Calculated properties

At the r²SCAN level, InBiO$_2$ in P6$_3$/mmc, hexagonal (ε$_{biax}$ = -1.2% in the (11$\bar{2}$0) plane) (remark: without LO-TO splitting) shows a highest Γ-point phonon frequency of 545 cm-1.

At the BLYP level, CaPtLi2 in P4/mmm (remark: without LO-TO splitting) shows a highest Γ-point phonon frequency of 382 cm-1.